First-principles data

Crystal, Symmetry, System, observed, Theory, Remark, Result
rhombohedral Bi2Se3, R-3m, +3% uniaxial strain along [1-100], "unstrained Bi2Se3 (rhombohedral, R-3m): band gap = 0.3 eV (single crystal)", rev-vdW-DF2, doubtful: the gap is so narrow that the bands may be crossed or inverted, theoretical minimum direct band gap 0.076 eV
ordered AlP0.5Sb0.5, #156, -, -, PET-MAD-S 1.6 (machine-learned potential), -, elastic constant C44 29.23 GPa; νH 0.273; empirically estimated Vickers hardness 5.141 GPa; longitudinal acoustic velocity (polycrystalline average) 5.613 km s⁻¹; transverse elastic wave velocity in the polycrystal 3.138 km s⁻¹; Debye characteristic temperature from elastic data 356.5 K
Al3Y3AgCuIn, P-6, -, -, PET-MAD-S 1.6 (machine-learned potential), -, softest optical mode frequency at q = 0 (negative if unstable) 97.42 cm^-1
SnInPd, #99, P = 4 GPa, -, MS2, -, theoretical band gap Eg 0.00 eV
Ti8AgPdZn2, I4/mmm, "+1% uniaxial strain along [001], other dimensions held", -, PET-MAD-S 1.6 (machine-learned potential), doubtful: it relaxed to a cell whose proportions differ from the given one's by over 8%, E_strain 0.712 meV/atom; uniaxial stress (tension positive) 1.300 GPa
Hg3Zn3Se5Te, #156, -, -, MACE-MPA-0 (machine-learned potential), -, softest optical mode frequency at q = 0 (negative if unstable) 17.40 cm^-1
GaHgIr2, #131, -, -, r²SCAN, -, formation energy from the elements 0.13 eV per atom
RuMn5Pt6, #12, -, -, MACE-MPA-0 (machine-learned potential), not the ground state; without LO-TO splitting, highest optical phonon frequency at Γ 220 cm^-1
Te, #4, -, -, rev-vdW-DF2, -, relative energy E_rel (reference: P41 structure) 19.85 meV/atom
α-B, #166, +1.6% equibiaxial strain in (11-20), "unstrained B (amorphous): density = 2.35 g/cm³; unstrained B (α-rhombohedral, R-3m): a = 4.91, c = 12.57 Å", HSE, -, unit-cell parameter a 4.931 Å; c-axis lattice parameter 12.70 Å; crystallographic density Dx 2.442 g/cm³; mean distance to the closest neighbouring atom 1.729 Å; shortest B–neighbor distance in the first coordination shell 1.687 Å; maximum first-shell bond length around boron 2.040 Å
Al3NiW2, #166, -, -, r²SCAN, -, electronic density of states near the Fermi level (within about 0.2 eV) 0.406 states/eV per atom
MnTiCu, P4/nmm, -, -, MGGAC, -, theoretical band gap Eg 0.00 eV